With PBEsol, we obtain for the band of the bend of OH bonded to Si (the lower in wavenumber of 2 such; 3 modes per cell) on α-quartz SiO₂(0001) with a geminal silanol density of 9.7 nm⁻² (1.4 nm² cell) (remark: not checked against measurements; rough, from few k-points) an infrared intensity per cell, sum of the two in-plane polarizations of 530 km/mol.
Calculations on the band of the rock of CH3 bonded to Si (mixed with the Si-C stretch of CH3 bonded to Si; antisymmetric Si-C stretch of CH3 bonded to Si; the 4th highest in wavenumber of 4 such; 2 modes per cell) at the reacting site after the step SiMe3Cl → SiMe3* + Cl* on adsorbate-free α-Al₂O₃(0001) (1.4 nm² cell) with r²SCAN+rVV10 (remark: not checked against measurements; other bonds also changed, which the equation doesn't show; the product may have lower forms) yield an infrared intensity I⊥ (per cell, field perpendicular to the surface plane) of 1.1 km/mol.
Calculations on the band of the bend of CH bonded to two C and Ru (mixed with the bend of CH bonded to two C and Ir; the 2nd highest in wavenumber of 6 such; one mode per cell) at the reacting site after the step RuCp2 → Ru(C5H5)* + C5H5* on clean Ir(111) (1.0 nm² cell) with rev-vdW-DF2 (remark: not checked against measurements; the product may have lower forms) yield an infrared intensity I⊥ (per cell, field perpendicular to the surface plane) of 0.0 km/mol.
With rev-vdW-DF2, we obtain for the band of the bend of OH bonded to Ga and Mo (one mode per cell) at the reacting site before the step O-MoO2Cl* + H2O → O-MoO2(OH)* + HCl (earlier: MoO2Cl2 binds at O-H and loses Cl as HCl) on amorphous InGaZnO₄ surface model (OH coverage = 6.9 nm⁻²) (1.2 nm² cell) (remark: not checked against measurements; one small patch, and a learned potential made the glass) an infrared intensity I⊥ (per cell, field perpendicular to the surface plane) of 2.1 km/mol.
Calculations on the band of the wag of CH2 bonded to C and three Ru (2 modes per cell) at the reacting site after the step ZnEt* → Zn* + Et* (earlier: ZnEt2 dissociates at its bond to Et) on clean Ru(0001) (1.0 nm² cell) with r²SCAN+rVV10 (remark: not checked against measurements; the product may have lower forms) yield an infrared intensity I⊥ (per cell, field perpendicular to the surface plane) of 1.1 km/mol.
With r²SCAN+rVV10, we obtain for the band of the Mo-N stretch of N bonded to Mo and Si (mixed with the twist of NH2 bonded to two Si; Si-N stretch of N bonded to Mo and Si; one mode per cell) at the reacting site after the step N-H* + MoCl5 → N-MoCl4* + HCl on β-Si₃N₄(0001) with 6.0 NH₂/nm² and 6.0 NH/nm² (1.5 nm² cell) (remark: not checked against measurements; other bonds also changed, which the equation doesn't show; the product may have lower forms) an infrared intensity I⊥ (per cell, field perpendicular to the surface plane) of 160 km/mol.
Calculations on the band of the bend of OH bonded to Si (mixed with the Si-O stretch of OH bonded to Si; motion of the slab's own bonds; one mode per cell) at the reacting site before the step O-H* + MoO2Cl2 → O-MoO2Cl* + HCl on Si0.5Ge0.5(100), with OH on each dimer's Si and H on its Ge, on alternate sides of the row (1.2 nm² cell) with PBEsol (remark: not checked against measurements; one random arrangement of the alloy; rough, from few k-points) yield an infrared intensity per cell, sum of the two in-plane polarizations of 110 km/mol.
With PBEsol, we obtain for the band of the skeletal bend at Si bonded to C, two O and Si (mixed with the motion of the slab's own bonds; the 3rd highest in wavenumber of 3 such; one mode per cell) at the reacting site after the step Si-H* + SiPh(OMe)3 → Si-SiPh(OMe)2* + MeOH on H-terminated Si(100)-(2×1) (one H per dimer atom) (1.2 nm² cell) (remark: not checked against measurements; the product may have lower forms; less sure, as it couples to atoms that were held) an infrared intensity I⊥ (per cell, field perpendicular to the surface plane) of 0.2 km/mol.
With r²SCAN+rVV10, we obtain for the band of the bend of OH bonded to two Hf (the 2nd highest in wavenumber of 5 such; one mode per cell) at the reacting site before the step O-HfCl3* + H2O → O-HfCl2(OH)* + HCl (earlier: HfCl4 binds at O-H and loses Cl as HCl) on amorphous HfO₂ surface model (OH coverage = 6.7 nm⁻²) (1.2 nm² cell) (remark: not checked against measurements; one small patch, and a learned potential made the glass) an infrared intensity I⊥ (per cell, field perpendicular to the surface plane) of 0.1 km/mol.
Calculations on the band of the symmetric N-C stretch of CH3 bonded to N (3 modes per cell) at the reacting site after the step O-H* + Hf(NMe2)4 → O-Hf(NMe2)3* + HNMe2 on Ge(100)-(2×1) with 0.5 ML OH and 0.5 ML H (one of each on every dimer, OH all on one side of the row) (1.3 nm² cell) with r²SCAN+rVV10 (remark: not checked against measurements; the product may have lower forms) yield an infrared intensity I⊥ (per cell, field perpendicular to the surface plane) of 27 km/mol.
With PBEsol, we obtain for the band of the rock of CH2 bonded to C and Zn (one mode per cell) at the reacting site after the step ZnEt2 → ZnEt* + Et* on clean Mo(110) (1.1 nm² cell) (remark: not checked against measurements; the product may have lower forms) an infrared intensity I⊥ (per cell, field perpendicular to the surface plane) of 1.0 km/mol.